Computed values

ScB12H12 (space group C2/c)
functional: HSE06 hybrid DFT
calculated lowest direct bandgap: 2.40 eV

magnesium chromium oxide Mg2Cr2O7 (space group P-1, #2)
functional: HSE06 hybrid DFT
calculated lowest direct bandgap: 1.81 eV

CsHoSiS4 (space group P212121, #19)
functional: HSE06 hybrid DFT
remark: 4f levels left out
calculated lowest direct bandgap: 3.98 eV

potassium bismuth telluride K3BiTe3 (space group P213, #198)
functional: HSE06 hybrid DFT
calculated lowest direct bandgap: 2.17 eV
calculated E_g (with SOC): 1.68 eV
calculated smallest direct gap including spin–orbit coupling (SOC): 1.75 eV